{"compound": "CdHgZn2S4", "space_group": "Fmm2", "method": "HSE", "total energy with respect to the I-4-ordered phase [meV atom⁻¹]": 10.06}
{"compound": "CuAgAl2Te4", "space_group": "Ama2, no. 40", "method": "HSE", "remark": "doubtful: it includes the strain energy of another functional's geometry", "total energy with respect to the I-4-ordered phase [meV atom⁻¹]": 68.67}
{"compound": "Ag2ZnCl4", "space_group": "Fmm2, no. 42", "method": "SevenNet-0 (machine-learned potential)", "remark": "doubtful: it relaxed to a cell whose proportions differ from the given one's by over 8%", "total energy with respect to the I-4-ordered phase [meV atom⁻¹]": -10.78}
{"compound": "BeCu2PbTe4", "space_group": "P1, no. 1", "method": "HSE", "remark": "doubtful: it includes the strain energy of another functional's geometry", "total energy with respect to the I-4-ordered phase [meV atom⁻¹]": 11.64}
{"compound": "InGaAlTe4", "space_group": "P-421m, no. 113", "system": "P-4 chemical order, 33% hetero-pairs", "method": "HSE", "remark": "doubtful: it includes the strain energy of another functional's geometry", "total energy with respect to the I-4-ordered phase [meV atom⁻¹]": 7.803}
{"compound": "MgAl2Se4", "space_group": "I-42m, no. 121", "method": "GGA-PBEsol", "total energy with respect to the I-4-ordered phase [meV atom⁻¹]": 16.68}
{"compound": "CuGaSiSe4", "space_group": "Aem2, no. 39", "method": "B1WC", "remark": "doubtful: it includes the strain energy of another functional's geometry", "total energy with respect to the I-4-ordered phase [meV atom⁻¹]": 44.67}
{"compound": "AgCuHgGeTe4", "space_group": "P1, no. 1", "method": "r²SCAN", "remark": "doubtful: it includes the strain energy of another functional's geometry", "total energy with respect to the I-4-ordered phase [meV atom⁻¹]": 32.95}
{"compound": "Al4Si2SeS", "space_group": "I-42m", "method": "GGA-PBEsol", "total energy with respect to the I-4-ordered phase [meV atom⁻¹]": 18.11}
{"compound": "BeZnSiGeAs4", "space_group": "C2, no. 5", "system": "atomic ordering with C2 symmetry", "method": "PBEsol+D3(BJ)", "remark": "doubtful: it includes the strain energy of another functional's geometry", "total energy with respect to the I-4-ordered phase [meV atom⁻¹]": -2.544}
{"compound": "ordered BeGe0.5Si0.5As2", "space_group": "Fmm2, no. 42", "method": "PET-OMAD-S (machine-learned potential)", "total energy with respect to the I-4-ordered phase [meV atom⁻¹]": 1.714}
{"compound": "Ag2InAsS4", "space_group": "Ama2", "method": "M06-SX", "remark": "doubtful: it includes the strain energy of another functional's geometry", "total energy with respect to the I-4-ordered phase [meV atom⁻¹]": -75.37}
{"compound": "CuHg2GaS4", "space_group": "Fmm2, no. 42", "method": "r²SCAN", "total energy with respect to the I-4-ordered phase [meV atom⁻¹]": 16.62}
{"compound": "ordered Hg0.5Mg0.25Zn0.25Se", "space_group": "Aem2, no. 39", "method": "GGA-PBEsol", "total energy with respect to the I-4-ordered phase [meV atom⁻¹]": -1.014}
{"compound": "ordered AgCl0.5I0.25Br0.25", "space_group": "Fmm2, no. 42", "method": "r2SCAN0", "remark": "doubtful: it includes the strain energy of another functional's geometry", "total energy with respect to the I-4-ordered phase [meV atom⁻¹]": 1.770}
{"compound": "ordered HgSn0.5Si0.5As2", "space_group": "Ama2, no. 40", "method": "GGA-PBEsol", "total energy with respect to the I-4-ordered phase [meV atom⁻¹]": 81.56}